Calculated properties

According to r²SCAN+rVV10 with HSE06 band edges, Ta (110) on a TiO2 (100) [P42/mnm] substrate (remark: this method failed a lab check: a barrier's change between two metals on one substrate) has a Schottky barrier to the conduction band of 0.464 eV and a Schottky barrier to the valence band of 2.91 eV. According to r²SCAN, Sc5O2 (C2/c) has a V/N of 16.7 Å^3/atom.